[r2SCAN] V6GaNi (Pm-3, cubic), 1 + 1 superlattice: D_calc = 6.935 g/cm³, ⟨d_NN⟩ = 2.374 Å, cell parameter a = 4.702 Å, mean Ni–neighbor distance (12 nearest neighbors) = 2.615 Å, mean Ga–neighbor distance (12 nearest neighbors) = 2.642 Å
[HSE06] Ru2CuAl2 (I4mm, tetragonal): mean density of states in a window of roughly ±0.4 eV centred on E_F = 0.649 states/eV per atom
[r2SCAN] NbGa (I41/amd, tetragonal): ΔH_f = -0.40 eV atom⁻¹
[r2SCAN] Hf2CuPd (P21/m, monoclinic), 2 + 2 superlattice: V/N = 17.4 A^3/atom
[GW (G0W0 from HSE06)] GeS2 (P42/nmc, tetragonal): median optical transition energy E_med = 7.965 eV
[PBEsol] CdZn2Bi2 (P-3m1, trigonal): mean density of states in a window of roughly ±0.4 eV centred on E_F = 0.349 states/eV per atom
[PBEsol] Sr2Mg4CuAu (C2/m), 2 + 2 superlattice: V/N = 24.9 A^3/atom
[PET-OMAD-S (machine-learned potential)] La2Rh2B2CN (P4mm, tetragonal), 1 + 1 superlattice: modulus of rigidity (Hill average) = 31.61 GPa, Hill Young's modulus E_H = 88.81 GPa, highest Γ-point phonon frequency of the simulation cell = 1022 cm-1, ν_VRH = 0.405